DFT results

Calculations on a (100) slab of Ti4CN (I-4m2, no. 119) (8.3 Å film) with DFT (PBEsol) yield a vacuum work function of 3.55 eV. With DFT (PBE), we obtain for a (11-20) slab of ordered Ta0.5Nb0.5C (P-6m2, no. 187) (5.6 Å film) a mean nearest-neighbour distance of 2.084 Å, a slab thickness d between the centres of the outermost atoms of 4.132 Å and a smallest interatomic separation of 2.039 Å.